Calculations on Ni8FeS8 in No. 225 (pair: Fe Ni) with a learned potential yield a minimum MLIP antisite pair formation energy (cells relaxed with the MLIP, not with DFT) of 0.19 eV and a machine-learned potential energy difference, lowest competing ordering minus the given structure, in cells relaxed by that potential and not by DFT (smallest cells, or any size if clearly below that structure) of 3 meV atom⁻¹.
Calculations on Lu6Co6Ni16Al in No. 225 (pair: Co Ni) with a learned potential yield a minimum MLIP antisite pair formation energy (cells relaxed with the MLIP, not with DFT) of -0.13 eV and a machine-learned potential energy difference, lowest competing ordering minus the given structure, in cells relaxed by that potential and not by DFT (smallest cells, or any size if clearly below that structure) of -6 meV atom⁻¹.
Calculations on La3SbSe3 in No. 161 (pair: Sb Se) with a learned potential yield a minimum MLIP antisite pair formation energy (cells relaxed with the MLIP, not with DFT) of 0.04 eV and a machine-learned potential energy difference, lowest competing ordering minus the given structure, in cells relaxed by that potential and not by DFT (smallest cells, or any size if clearly below that structure) of -3 meV atom⁻¹.
Calculations on LiBaBi in No. 194 (pair: Ba Li) with a learned potential yield a minimum MLIP antisite pair formation energy (cells relaxed with the MLIP, not with DFT) of 2.60 eV.